{"compound": "InGaZnO4", "space_group": "P2/m", "system": "Li on Zn's site next to Si on Ga's site, Ga and Zn ordered in rows, charge 0, C1 symmetry", "method": "RPBE at r2SCAN's lattice", "mean distance from Si to 4 O neighbours (for the defect's Si) [Å]": 1.679}
{"compound": "monoclinic HfO2", "space_group": "P21/c", "system": "Si on Hf's site next to Sn on Hf's site, charge 0, C1 symmetry", "method": "PBEsol at r2SCAN's lattice", "mean distance from Si to 4 O neighbours (for the defect's Si) [Å]": 1.687}